At the optB88-vdW//rev-vdW-DF2 level, the reaction AlH3(N(CH3)3)* → AlH2(N(CH3)3)* + H* on Ru(0001) precovered with 3.1 Me-amd per nm² (1.59 nm² cell, Me-amd: N,N'-dimethylacetamidinate) (remark: the same calculation in rev-vdW-DF2 missed its lab check on clean surfaces' barriers) shows a transition-state energy relative to the adsorbed reactant of 0.19 eV and a transition-state energy referenced to the vapor-phase reactant of -1.94 eV. At the r2SCAN level, one B atom captured by the Au monovacancy in cubic AuAl2 (space group No. 225) (B next to 8 Al) (remark: not checked against measurements; the lowest interstitial has a host atom off its site, which may take a high barrier to reach) shows a ZPE-uncorrected E_bind(B_i–vacancy) with attraction taken as positive of 3.86 eV and an interstitial B–vacancy binding energy including zero-point energy (positive = attractive) of 3.86 eV.